Simulation summary

Formula & Symmetry & Case & Functional & Remark & Result & lab value \\
\hline
monoclinic Ag8Cd4Si4TeS15 & Cm, monoclinic & - & r²SCANh & - & net magnetization 0.00 μB/atom & - \\
ZrTiTe3 & P-31c & - & r²SCAN+rVV10 & - & density 6.52 g cm⁻³; energy above the convex hull of competing phases 3 meV per atom; cohesive energy (E_coh) 4.67 eV/atom; DOS(EF) 0.37 per eV per atom & - \\
hexagonal HfRuGe & P-62m, hexagonal & - & DFT-r2SCAN & - & volume per atom 16.2 Å3/atom & - \\
hexagonal Ta4H3Se2S6 & P-6m2, hexagonal & (0001) slab & DFT-r2SCAN & - & surface energy γ 0.04 J m⁻² & - \\
full-Heusler Fe2TaGa & - & (110) slab & DFT-r2SCAN & - & workfunction 4.72 eV & - \\
AlB2-type MnB2 & P6/mmm & (0001) surface & DFT-r2SCAN & - & r2SCAN E_ads(H2O, molecular) -0.62 eV & - \\
cubic spinel CdIn2O4 & - & - & derived from HSE06, and from the study of doping limits (r²SCAN, against HSE06's band edges) & - & doping-limit window width 2.08 eV & - \\
orthorhombic V2IrB2 & Pnnm, orthorhombic & (221) slab & DFT-PBEsol & - & surface energy γ 3.06 J m⁻² & - \\
cubic CaPd & Pm-3m, cubic & - & BEEF-vdW & - & density 5.34 g cm⁻³; DOS(EF) 0.39 per eV per atom & - \\
monoclinic Lu12Y11MoO26(O2)11 & Cm, monoclinic & - & DFT-r2SCAN & - & formation energy -3.14 eV/atom & - \\
hexagonal Mg2Rh3Si & P6_3/mmc, hexagonal & - & DFT-r2SCAN & - & bulk modulus B0 158 GPa & - \\
Sc3Si & P42/n & (310) surface & DFT-r2SCAN & - & surface energy γ 1.43 J m⁻² & - \\
KMoN2 & I-42d & - & DFT-r2SCAN & - & bulk modulus B0 55 GPa & - \\
monoclinic Sr3BiP & P2_1/c, monoclinic & - & DFT-HSE06 & - & computed band gap Eg 0.94 eV & - \\
orthorhombic YSn2 & Cmcm, orthorhombic & (111) slab & DFT-PBEsol & - & workfunction 3.96 eV & - \\
monoclinic BiIn3S4 & Cc, monoclinic & calcium substitutional on indium & a hydrogen-like model (on r²SCAN+rVV10's band mass) & a hydrogen-like estimate & donor ionisation energy EC − ED calculated with HSE06 0.01 eV; deepest defect transition level measured from the nearer of the VBM and CBM (HSE06) 0.01 eV & - \\
Lu7Bi8HfO32 & I4 & (112) surface & DFT-r2SCAN & - & surface energy γ 1.14 J m⁻² & - \\
monoclinic AgZnInSe3 & Cm, monoclinic & - & DD-r²SCANH with spin-orbit coupling & - & computed band gap Eg 1.11 eV & - \\
ilmenite-type ZnTiO3 & R-3, rhombohedral & (0001) slab & the study of adsorption in HSE06 (starting from r²SCAN's structures) & - & energy of adsorption of H2O from the Heyd–Scuseria–Ernzerhof (HSE06) functional -0.65 eV; energy of adsorption of NH3 from the Heyd–Scuseria–Ernzerhof (HSE06) functional -0.74 eV; adsorption energy of H2O relative to that of NH3 at the HSE06 level 0.09 eV & - \\
hexagonal ScMgIn & P-62m, hexagonal & - & DFT-r2SCAN & - & volume per atom 22.8 Å3/atom & - \\
BaGaAlTe4 & P4/nbm & (100) surface & DFT-r2SCAN & on (100), nearest to Al & Ea(H2(g) dissociative adsorption, r2SCAN) 1.423 eV & - \\
monazite-type LaAsO4 & - & - & DFT-r2SCAN & - & net magnetization 0.00 μB/atom & - \\
Ba15CuHf16O48 & I4mm & - & DFT-PBEsol & - & bulk modulus B0 165 GPa & - \\
Co47PdGa16 & Fmm2 & - & DFT-r2SCAN & - & largest atomic magnetic moment 1.85 μB; saturation magnetization 1.21 T; absolute value of the spin polarization at EF 60 %; energy change from FM to the most stable non-FM ordering 15 meV per magnetic atom & - \\
Ag2HgSiTe4 & I-42m & Co on Ag's site & the study of a defect (r²SCAN+rVV10, along one configuration coordinate) & - & FWHM of the defect emission band at 300 K 0.21 eV; defect Huang-Rhys factor S 9.9 & - \\
monoclinic Ta8N13 & Pm, monoclinic & no spin & DFT-r2SCAN & - & density 9.93 g cm⁻³; cohesive energy (E_coh) 7.23 eV/atom; DOS(EF) 0.075 per eV per atom & - \\
triclinic Y3Hf(PO4)4 & P1, triclinic & - & DFT-r2SCAN & the magnetic order is undecided & largest atomic magnetic moment 0.40 μB; saturation magnetization 0.04 T; energy change from FM to the most stable non-FM ordering -1 meV per magnetic atom & - \\
rhombohedral LuCuO2 & R-3m, rhombohedral & - & DFT-r2SCAN & - & elongation of the Wulff shape 1.53; ECS flatness 1; surface area fraction of the dominant form on the equilibrium crystal shape 83 %; Wulff-shape surface energy Σγ_hkl A_hkl/ΣA_hkl 0.938 J m⁻²; formation energy of a 5 nm nanoparticle -2.452 eV/atom; sphericity of the equilibrium crystal shape 0.84 & - \\
rhombohedral PdAl & - & - & r²SCAN+rVV10 & - & density 7.79 g cm⁻³; energy above the convex hull of competing phases 6 meV per atom; cohesive energy (E_coh) 5.01 eV/atom; DOS(EF) 0.21 per eV per atom & density 7.75 g/cm³ (rhombohedral, 298 K, X-ray density, X-ray diffraction) \\
hexagonal La7Pd3 & P6_3mc, hexagonal & (10-12) slab & DFT-r2SCAN & - & surface energy γ 0.86 J m⁻² & - \\
hexagonal ErPd3Zn2 & P6_3/mmc, hexagonal & (10-12) slab & DFT-r2SCAN & - & workfunction 3.63 eV & - \\
monoclinic BaSn3S4 & Pm, monoclinic & - & DFT-HSE06 & - & computed band gap Eg 1.27 eV & - \\